{"compound": "full-Heusler Co2FeSi", "system": "point defect Pd_{Si}, 1 in every 8 substituted", "method": "r²SCAN", "remark": "doubtful: two programs disagree under PBEsol", "average DOS within approximately ±0.4 eV of the Fermi level [states/eV per atom]": 0.308}
{"compound": "Au4Cu2Li2Zn", "space_group": "C2/m", "method": "r²SCAN", "average DOS within approximately ±0.4 eV of the Fermi level [states/eV per atom]": 0.256, "enthalpy of mixing ΔH_mix from the C2/m end members Au4Cu2Zn3 and Au4Cu2Li3 [meV per atom]": -10.05}
{"compound": "La2Ni2Zn", "space_group": "Immm", "system": "neutral Zn vacancy, 30-atom cell", "method": "r²SCAN+rVV10+SOC", "average DOS within approximately ±0.4 eV of the Fermi level [states/eV per atom]": 0.776}
{"compound": "Ti5TaAl6", "space_group": "Cmmm", "method": "HSE06", "average DOS within approximately ±0.4 eV of the Fermi level [states/eV per atom]": 0.510}
{"compound": "TaMo3Se4S2Te2", "space_group": "Cm", "method": "HSE06+D3(BJ)", "average DOS within approximately ±0.4 eV of the Fermi level [states/eV per atom]": 0.253}
{"compound": "Ru2Rh9Pt", "space_group": "P4/mmm", "method": "r²SCAN", "average DOS within approximately ±0.4 eV of the Fermi level [states/eV per atom]": 1.188}
{"compound": "TaCu3Zn2", "space_group": "P4/mmm", "method": "HSE06", "average DOS within approximately ±0.4 eV of the Fermi level [states/eV per atom]": 0.324}
{"compound": "HfWSi", "space_group": "Pnma", "system": "neutral point defect V_{Si}, 24-atom host supercell", "method": "r²SCAN", "average DOS within approximately ±0.4 eV of the Fermi level [states/eV per atom]": 0.410}
{"compound": "ZrAuInSn", "space_group": "Pmmm", "method": "optB88-vdW", "average DOS within approximately ±0.4 eV of the Fermi level [states/eV per atom]": 0.425}
{"compound": "SnSi3CGe3", "space_group": "Pmm2", "system": "neutral point defect Ge_{Sn}, 32-atom host supercell", "method": "HISS", "average DOS within approximately ±0.4 eV of the Fermi level [states/eV per atom]": 0.071}
{"compound": "Nb3WAl2C2", "space_group": "P3m1", "system": "neutral point defect N_{i}, 32-atom host supercell", "method": "HSE06", "average DOS within approximately ±0.4 eV of the Fermi level [states/eV per atom]": 0.300}
{"compound": "CaY3", "space_group": "P-6m2", "system": "point defect Zr_{Y} (next to 12 Y), 1 in every 27 substituted", "method": "r²SCAN", "average DOS within approximately ±0.4 eV of the Fermi level [states/eV per atom]": 1.554}